{"formula": "monoclinic F4O4Sn3", "sg": "P2/c, No. 13", "xc": "r2SCAN+rVV10", "computed least direct gap [eV]": 2.97}
{"formula": "tetragonal Ho3N4OP", "sg": "I4/mcm, No. 140", "xc": "DFT-HSE06", "remark": "4f levels left out", "computed least direct gap [eV]": 2.98}
{"formula": "BiMgSbO6", "sg": "P42nm", "xc": "DFT-HSE06", "computed least direct gap [eV]": 1.83, "computed band gap with spin-orbit coupling [eV]": 1.87}
{"formula": "trigonal Bi2Te3", "sg": "P-3m1, No. 164", "xc": "DFT-HSE06", "computed least direct gap [eV]": 1.06, "experiment": "Bi2Te3 (R-3m): smallest direct gap = 0.18 eV"}